First-principles data

RPBE//r2SCAN+rVV10 predicts that the ligand transfer F* + TiBr4 → Br* + TiFBr3, which hands Br to a top La atom (originally bonded to 9 F) on LaF3 (0001) (1.33 nm² surface cell) (remark: not checked against measurements; other bonds change too) has a ΔE_rxn (separated reactants → separated products) of -0.13 eV, a reaction energy before product desorption, relative to the separated reactants of 0.12 eV and a reaction energy of the product desorption step of -0.25 eV. r2SCAN+rVV10 gives the reaction HCl(g) → HCl(surface, split or whole) on α-quartz SiO2(10-10) with 7.6 vicinal silanols per nm², after adsorbing 3.1 HCl per nm² (1.31 nm² cell) (remark: not checked against measurements) an integral reaction energy at this coverage, averaged from zero coverage of -0.46 eV and an average ΔE of reaction over the coverage range from 1.5 per nm² to the present coverage of -0.48 eV.